At the PET-OMat-S (machine-learned potential) level, CrAs$_2$ (P6$_3$/mmc) shows a bulk modulus of 90 GPa. According to r²SCAN, BiTlNa$_2$IBr$_5$ (P1) has a static dielectric constant of 12.0. According to PBEsol, GaSbO$_4$ (F$\bar{4}$3m) has a shear modulus (Hill average) of 19.34 GPa, a Young's modulus (Hill average) of 54.08 GPa, an elastic constant C11 of 101.2 GPa, an elastic constant C12 of 82.48 GPa and an elastic constant C44 of 31.26 GPa. At the PBEsol level, ordered Mg$_{0.25}$Hg$_{0.75}$S (P3m1) shows a formation energy of -0.48 eV per atom.